When HfTi3Co2Au2 (space group Cm) is calculated with DFT-r2SCAN, the formation energy is -0.34 eV per atom.
We ran DFT-HSE06 on MgScZr2 (space group P4mm) (remark: doubtful: it includes the strain energy of another functional's geometry) and found that its formation energy is 0.00 eV per atom.
When CuLaRuY (space group F-43m) is calculated with DFT-PBEsol, the formation energy is -0.17 eV per atom.
We ran PET-OMat-S (machine-learned potential) on B3Hf5N2Zr (space group P1) and found that its formation energy is -1.01 eV per atom.
We ran DFT-HSE06 on CS2SeY4 (space group P2/m) and found that its formation energy is -1.81 eV per atom.
When AgPdZn2 (space group P4/mmm) is calculated with PET-MAD-S 1.6 (machine-learned potential), the formation energy is -0.31 eV per atom.
When AlGa2Te3 (space group C2/m) is calculated with DFT (LDA) (remark: doubtful: it includes the strain energy of another functional's geometry), the formation energy is -0.31 eV per atom.
We ran DFT-r2SCAN on GeNi2Zn2 (space group P-3m1) and found that its formation energy is -0.22 eV per atom.
We ran DFT-PBEsol on NbO16Sc4Ta3 (space group C2) and found that its formation energy is -3.25 eV per atom.
We ran rVV10 on an ultrathin sheet of Sb5ScSe3Te6 (space group Cm) (1 ML) and found that its formation energy is -0.30 eV per atom.
We ran vdW-DF3-opt2 on Ge2SeTe (space group R3m) (remark: doubtful: it includes the strain energy of another functional's geometry) and found that its formation energy is -0.18 eV per atom.
When an ultrathin sheet of Nb2Se6Ti (space group C2/m) (1 ML) is calculated with PET-OMat-S (machine-learned potential) (remark: doubtful: it includes the strain energy of another functional's geometry), the formation energy is -0.91 eV per atom.
When Se4SnZr (space group Pmn2_1) is calculated with TM (remark: doubtful: it includes the strain energy of another functional's geometry), the formation energy is -0.86 eV per atom.
We ran DFT-r2SCAN on AlH6Pr (space group R-3m) (remark: doubtful: it includes the strain energy of another functional's geometry) and found that its formation energy is -0.43 eV per atom.
When CMo3P (space group Cmcm) is calculated with PET-OMat-S (machine-learned potential), the formation energy is -0.29 eV per atom.
We ran DFT-PBEsol on MgNiSc (space group Cmcm) and found that its formation energy is -0.33 eV per atom.
When Ca2LaYAg2Te6 (space group C2/m) is calculated with DFT (LDA) (remark: doubtful: it includes the strain energy of another functional's geometry), the formation energy is -1.16 eV per atom.
We ran vdW-DF3-opt2 on AgCu9 (space group C2/m) (remark: doubtful: it includes the strain energy of another functional's geometry) and found that its formation energy is 0.04 eV per atom.
We ran DFT (LDA) on C3Mo2W4 (space group Cm) (remark: doubtful: it includes the strain energy of another functional's geometry) and found that its formation energy is -0.13 eV per atom.
When AlP3Si (space group Pnma) is calculated with revTPSS (remark: doubtful: it includes the strain energy of another functional's geometry), the formation energy is -0.35 eV per atom.
We ran DFT-HSE06 on Bi3SeS3 (space group P21/m) (remark: doubtful: it includes the strain energy of another functional's geometry) and found that its formation energy is -0.23 eV per atom.
We ran DFT-HSE06 on AlIrMgZr (space group F-43m) (remark: doubtful: it includes the strain energy of another functional's geometry) and found that its formation energy is -0.81 eV per atom.
When C2NbTa (space group P4/nmm) is calculated with DFT-r2SCAN, the formation energy is -0.72 eV per atom.
When CsS2V (space group C2/c) is calculated with DFT-r2SCAN, the formation energy is -1.36 eV per atom.